Q: What does r2SCAN-L give for rhombohedral AlSr (space group R$\bar{3}$m, #166) (remark: doubtful: it includes the strain energy of another functional's geometry)?
A: The formation energy is -0.26 eV/atom.

Q: What does HSE12 give for the (11-20) surface of SrMnTeO6 (space group P312) (7.6 Å film)?
A: The ionization potential is 7.91 eV.